Computed values

We ran r2SCAN on an In atom (bonded to 6 O; 3.96 Å from the defect) at interstitial H (charge -1; as a hydroxyl; nearest metals Ga at 2.3 Å, In at 2.8 Å, In at 2.9 Å, In at 3.2 Å and In at 3.3 Å) in amorphous form of InGaZnO4 (remark: such values missed their lab check, which had only other elements; a learned potential made the glass; it may ionize in a larger cell; metals trap two of the electrons, and in HSE06 such forms are almost never as stable as charge +1) and found that its nuclear quadrupole interaction constant C_Q(¹¹⁵In) is 133 MHz and its EFG asymmetry parameter η is 0.47.